Computed values

C on Si's site near the interface of SiO2 on the polar faces of 4H-SiC (model 3), 6.4 Å into the 4H-SiC from interface 2, the C face, (000-1), of 4H-SiC against SiO2, at a site bonded to 4 C by HSE06 (remark: one site in one model; shallow levels aren't counted) -> equilibrium defect charge for any Fermi-level position in the band gap of 4H-SiC 0.00 e
amorphous InGaO_x (In/Ga = 1/5), Ga atom (bonded to 5 O; 3.52 Å from the defect) at an O vacancy (charge 0; the missing O was bonded to 3 Ga; nearest metals Ga at 1.7 Å, Ga at 2.2 Å, Ga at 2.2 Å, Ga at 3.4 Å and Ga at 3.5 Å) by r2SCAN (remark: not checked against measurements; a learned potential made the glass; includes a lasting rearrangement of the glass; with the core hole its sign may differ) -> initial-state gallium 1s core-electron binding energy minus its mean value in the film without defects 0.46 eV, initial-state contribution to the Ga 1s binding energy shift, referenced to the same atom with no defect present 0.53 eV
the reaction SiH3N(CH3)2* → SiH2N(CH3)2* + H* on Si-terminated CoSi2(111) precovered with 0.7 iPr-dad per nm², 1.49 nm² cell, iPr-dad: 1,4-diisopropyl-1,4-diazabutadiene by r2SCAN+rVV10//rev-vdW-DF2 (remark: the same calculation in rev-vdW-DF2 missed its lab check on clean surfaces' barriers; the clean surface was searched harder than the layer; the saddle is mainly another motion than the bond's breaking; the clean surface's cell may differ in width; the clean surface's value is doubtful) -> transition-state energy relative to that on the clean surface, both referenced to the gas phase 0.29 eV
a-InGaZnO (In:Ga:Zn = 2:3:1), In atom (neighbours O at 2.04, 2.07, 2.11 and 2.21 Å; H at 1.85 Å; nearest metal Ga at 3.16 Å; 1.85 Å from the defect) at an O vacancy holding two H (charge 0; as two H on metals; the missing O was bonded to 1 In and 2 Ga; nearest metals Ga at 2.0 Å, In at 2.1 Å, Ga at 2.5 Å, In at 3.0 Å and Ga at 3.4 Å) by HSE06 on r2SCAN geometries (remark: such values missed their lab check, which had only other elements; a learned potential made the glass) -> ¹¹⁵In NMR quadrupolar coupling parameter C_Q -218 MHz, asymmetry ηQ of the quadrupole coupling tensor 0.48
a-InGaZnO (In:Ga:Zn = 1:4:1), O atom (bonded to 3 Ga; 3.65 Å from the defect) (the higher in coupling of 2 such) at an O vacancy holding two H (charge +2; as one H on metal and a hydroxyl; the missing O was bonded to 2 Ga and 1 Zn; nearest metals Ga at 1.9 Å, Ga at 2.2 Å, Zn at 2.6 Å, Ga at 3.0 Å and Ga at 3.6 Å) by r2SCAN (remark: such values missed their lab check; a learned potential made the glass) -> C_Q(¹⁷O) 6.21 MHz, asymmetry ηQ of the quadrupole coupling tensor 0.26
Ge–Ge bond scission in the Ge model cluster Ge(GeH3)(OH)2–GeH3 by F⁻(aq), plus 2 explicit H2O, etchant conc. 1 M, proceeding associatively by r2SCAN-D4/SMD//B3LYP-D4 (remark: this method missed its lab check; the change with temperature is unreliable; ωB97M-V's barriers for Ge and SiGe are far above those from measured etch rates) -> log10 k (Eyring, per bond, k in s⁻¹, 80 °C, 1 M etchant) -1.4
H_i defect in amorphous Ga-Zn oxide, cation ratio Ga:Zn = 2:1, 168-atom model no. 7 by r2SCAN + transition-state theory (remark: a learned potential made the glass; the activation energy is too high, to judge by measurements) -> log₁₀ D_eff (cm² s⁻¹) at 100 °C, accounting for trapping in charge state -1, with the Fermi level at the conduction-band minimum -15.2, log₁₀ D_eff (cm² s⁻¹) at 200 °C, accounting for trapping in charge state -1, with the Fermi level at the conduction-band minimum -12.6, log₁₀ D_eff (cm² s⁻¹) at 300 °C, accounting for trapping in charge state -1, with the Fermi level at the conduction-band minimum -10.9
a-SiC:H (42 at.% H, Si40C44H60), reaction Si-H + CH3OH → Si-OCH3 + H2 of one molecule with one Si-H bond, mean from a sample of 3 typical bonds by PBE0-D3(BJ) on r2SCAN+rVV10 geometries (remark: the same calculation in r2SCAN+rVV10 missed its lab check on reaction energies; the glass is a bond-switching model) -> ΔE_rxn (vs. free molecule + empty glass, by-product removed to the gas phase, negative = favourable) 0.02 eV
a single Ge adatom on Al(100) by transition-state theory on r2SCAN+rVV10 (remark: this method missed its lab check on barriers) -> adatom hop rate per path along the easy diffusion direction at 25 °C 0.0058 s⁻¹, adatom hop rate per path along the easy diffusion direction at 100 °C 5.2 s⁻¹, adatom hop rate per path along the easy diffusion direction at 250 °C 12000 s⁻¹, adatom hop rate per path along the easy diffusion direction at 400 °C 900000 s⁻¹
amorphous SiO_x (x = 1.75) in a supercell of composition Si40O70, reaction Si-O + H2 → Si-H + H-O of one molecule with one Si-O bond, reaction at the bond whose TS lies lowest of those examined by r2SCAN on r2SCAN+rVV10 geometries (remark: barely checked against measurements; the glass is a bond-switching model; probably about 0.2 eV too low, to judge by coupled cluster on molecules) -> reaction barrier measured from the molecule's most stable state beside the bond 1.92 eV
β-Si3N4 (P63/m), Au on Si's site, charge -3, atom: N with 2 Si at 1.62 Å and 1 Au at 2.46 Å, 2.5 Å from the defect by HSE06 ΔSCF on r2SCAN geometries (remark: such values missed their lab check) -> ΔEB(N 1s) relative to the same site in the perfect lattice -3.74 eV, N 1s core-level shift with respect to the site-averaged pristine bulk value -4.04 eV
one He atom on free-standing monolayer 1H-MoS2 with one Mo vacancy, in its well inside the pore of the sheet by r2SCAN+rVV10 -> mean outward in-plane relaxation of the nearest atoms around the opening, away from the guest 0.07 Å
one additional H atom incorporated in an amorphous Ru80P20 matrix, in one cell, at the highest saddle of the easiest endless path, with nearby atoms Ru 1.74, Ru 1.76, Ru 1.83, Ru 2.10, Ru 2.21 Å away, without zero-point energy by r2SCAN (remark: this method missed its lab check on diffusion barriers; for H in metallic glasses such barriers are mostly above the measured ones; a learned potential made the glass) -> Ea for permeation from H2(g) per atom 0.70 eV, diffusion barrier 0.66 eV
pristine monoclinic HfO2(001), surface Hf atom (bonded to 6 O, and to Cl of the adsorbate; 1.1 Å below the adsorbate-free surface's top heavy atom) beside intact adsorbed BCl3, adsorbed at a surface density of 0.95 × 10¹⁴ per cm² by HSE06 ΔSCF on r2SCAN+rVV10 geometries (remark: its lab check passed, but had no case like this; the surface is metastable, as it has a lower form; its calibration, in a metal, may not carry over; at best metastable, as a reacted form is lower; a bond of the surface opens; less sure for a transition metal in a compound) -> binding energy Eb of the hafnium 4f7/2 level with respect to the vacuum level of the surface without adsorbates (calibrated to one measured line) 21.84 eV
amorphous In-Zn oxide (In:Zn = 1:1), O atom (bonded to 3 In and 1 Zn; 2.93 Å from the defect) at an O vacancy holding two H (charge +2; as one H on metal and a hydroxyl; the missing O was bonded to 2 In and 2 Zn; nearest metals Zn at 1.9 Å, In at 2.1 Å, Zn at 2.6 Å, In at 3.0 Å and In at 3.6 Å) by r2SCAN (remark: such values missed their lab check; a learned potential made the glass) -> C_Q(¹⁷O) -2.22 MHz, asymmetry ηQ of the quadrupole coupling tensor 0.86
H2 on CH2CHCH2-precovered Rh(211) (2.8 CH2CHCH2/nm²), periodic surface cell of 1.07 square nanometres by rev-vdW-DF2 (remark: an adsorbed state may be short-lived; it may split as it lands) -> d(H_ads–Rh_surf), shortest 1.68 Å, H–H bond distance in the adsorbate 0.94 Å